Computed values

Crystal & Symmetry & System & Method & (−1/0) thermodynamic transition level above the valence band edge [eV] & (−1/0) thermodynamic transition level below the conduction band edge [eV] & (−2/−1) thermodynamic transition level above the valence band edge [eV] & (−2/−1) thermodynamic transition level below the conduction band edge [eV] \\
\hline
AlN & P42/mnm & N vacancy & DD-RSH-CAM & 5.42 & 0.71 & 5.96 & 0.17 \\